{"compound": "an interstitial O2 molecule in amorphous In-Ga-Zn oxide (In:Ga:Zn = 3:2:1)", "system": "at a site beside a void where it rests at charge 0 as a triplet O2 molecule, with O bonded to In at 2.63 Å, and O bonded to no metal, Fermi level at the conduction band minimum, against O2 gas", "method": "HSE06 hybrid DFT", "remark": "a learned potential made the glass; not checked against measurements, and a related check on crystals missed; without dispersion; one site in one model", "formation energy (charge 0) [eV]": 1.01, "formation energy (charge -1) [eV]": 0.00, "formation energy (charge -2) [eV]": -0.14}
{"compound": "the Σ3 (111)[1-10] symmetric tilt grain boundary in fcc Ir", "method": "r2SCAN meta-GGA", "remark": "this method missed its lab check; sensitive to the k-points", "grain boundary energy [J/m²]": 0.236, "excess volume per area [Å]": 0.00}